TM gives In2GaBP3Sb in Amm2, #38 (remark: doubtful: the cell isn't fully relaxed) a directional harmonic mean hole mass ⟨1/mh*⟩⁻¹ of 0.173 m0 and a formation energy referenced to the Amm2 phases of In3BP3Sb and Ga3BP3Sb of 28.88 meV atom⁻¹. r²SCAN+D3(BJ) gives MgHgSiGeAs4 in I-4 an average volume per atom of 23.9 Å^3/atom.